Computed values

| Crystal | Symmetry | System | Method | r2SCAN E_ads(H2S, molecular) [eV] |
|---|---|---|---|---|
| MnNi4Zn3 | I4/mmm | (101) slab | r2SCAN | -0.45 |
| Bi2PdPt | P-3m1 | (11-20) slab | r2SCAN | -0.33 |
| FePt8 | I4/mmm | (301) surface | r2SCAN | -0.90 |
| In2Pt3 | P63/mmc | (0001) slab | r2SCAN | -0.30 |